| crystal | space group | case | theory | remark | density of states within about 0.2 eV of the Fermi energy [states/eV per atom] |
|---|---|---|---|---|---|
| BaMg$_2$Pb$_2$ | P4/nmm | (001) biaxial strain, ε = +0.75% | AM05 | doubtful | 0.265 |